Calculated properties

1. polar orthorhombic HfO2 (space group 29) with cation-site Mg at 3.12% and compensating O vacancies on 1.56% of the O sublattice, (111) film, 0% biaxial strain, one Hf31MgO63 SQS, lowest-barrier unconstrained switching path found, 32 f.u.: HSE06 on r2SCAN+rVV10 geometries calculated energy gap (at the transition state) 5.61 eV